{"compound": "MgBeS2", "space_group": "Cm", "method": "DFT (r2SCAN)", "remark": "signs depend on the cell's orientation", "d32 (SHG) [pm/V]": -0.82}
{"compound": "NbI3", "space_group": "C2/c", "method": "r2SCAN+rVV10", "elastic modulus c46 [GPa]": 0.2}
{"compound": "CsAuPaS3", "space_group": "Cmcm", "method": "r2SCAN+rVV10 shifted to the HSE06 gap", "refractive index along the a axis at 589 nm": 2.46, "refractive index nb at 589 nm": 2.22, "refractive index along the c axis at 589 nm": 2.54}
{"compound": "BaAgAuSnSe4", "space_group": "C2", "method": "r2SCAN+rVV10", "root-mean-square displacement of silver atoms along a at 298 K [Å]": 0.219, "rms displacement of Ag along the b axis at 298 K [Å]": 0.165, "square root of the c-axis mean-square displacement (MSD) of Ag at 298 K [Å]": 0.163, "root-mean-square displacement of barium atoms along a at 298 K [Å]": 0.133, "rms displacement of Ba along the b axis at 298 K [Å]": 0.118, "square root of the c-axis mean-square displacement (MSD) of Ba at 298 K [Å]": 0.152}